DFT results

1. HgGa₄P₄Se (space group R3m, #160): evGW0@r2SCAN theoretical direct band gap 1.675 eV
2. SrCaNb₂B₈ (space group Immm, #71): BEEF-vdW DOS near EF (about ±0.4 eV) 0.282 states/eV per atom
3. KZnAs (space group P4/nmm, #129): N12 ΔHf -0.34 eV/atom
4. B₅N₂As₂Sb (space group R3m, #160): GGA-PBEsol (remark: doubtful: the cell is unstable against strain in DFT) elastic stiffness coefficient c11 2.25 GPa, elastic stiffness coefficient c12 321.4 GPa, elastic stiffness coefficient c13 74.89 GPa, elastic stiffness coefficient c33 424.5 GPa, elastic stiffness coefficient c44 51.22 GPa
5. MgV2O6 (space group C2/m), +0.8% biaxial strain in the (001) plane: r²SCAN (remark: doubtful: this method may have relaxed the cell to another structure than the given one) static k value 11.4
6. Ra₂YAsO₆ (space group Fm-3m, #225): BEEF-vdW lowest optical phonon frequency at Γ (imaginary shown as negative) 98.95 cm^-1
7. BaNiSi₂ (space group R3m, #160): GGA-PBEsol electron-phonon resistivity at 300 K 37.9 μΩ cm
8. Ba₂ReH₇ (space group Cm, #8), (001)-plane biaxial strain: -1.6%: GGA-PBEsol theoretical direct band gap 1.592 eV